Calculated properties

[r2SCAN] hafnium nickel germanide Hf₂Ni₉Ge (space group P4/mmm, tetragonal): formation energy from the elements = -0.40 eV per atom
[r²SCAN+U+rVV10] CoSbF6 (space group P4/mmm): formation energy from the elements = -2.12 eV per atom
[r2SCAN] tantalum nitride Ta₃N₂ (space group P-31m, trigonal): formation energy from the elements = -1.09 eV per atom
[r2SCAN] Zn2InAsN4 (space group I-4): formation energy from the elements = -0.09 eV per atom
[r²SCAN+U+rVV10] bismuth nickel oxide Bi₂NiO₅ (space group P2₁/c, monoclinic): formation energy from the elements = -1.17 eV per atom
[r²SCAN+rVV10] silver beryllium tin sulfide Ag₂Be₂SnS₅ (space group P1, triclinic): formation energy from the elements = -0.63 eV per atom
[r2SCAN] yttrium indium titanium oxide YInTiO₅ (space group Pbam, orthorhombic): formation energy from the elements = -2.98 eV per atom
[r2SCAN] SrCuS₂O₆ (space group P-1, triclinic): formation energy from the elements = -1.80 eV per atom
[HSE06] Ag₄CdFe₂SnO₈ (space group C2/m, monoclinic): formation energy from the elements = -1.00 eV per atom
[r2SCAN] strontium niobium oxide Sr₂Nb₂O₅ (space group P4/mmm, tetragonal): formation energy from the elements = -2.75 eV per atom
[r2SCAN] yttrium iron phosphide YFe₅P₃ (space group Pnma, orthorhombic): formation energy from the elements = -0.62 eV per atom
[HSE06] cuprous ferrite (space group Pna2₁, orthorhombic): formation energy from the elements = -1.18 eV per atom [experiment: CuFeO2 (R-3m): formation enthalpy -512.9 kJ/mol (298 K)]